Computed values

MnCoRh6 (space group P4/mmm), same cell size and shape as MnCoPt6
functional: DFT (PBEsol)
density of states within about 0.2 eV of the Fermi level: 1.600 states/eV per atom
spin polarisation near the Fermi level: 26.74 %
largest spin moment on one atom: 3.353 μB

AlSn (space group P-6m2)
functional: DFT (r2SCAN)
density of states within about 0.2 eV of the Fermi level: 0.356 states/eV per atom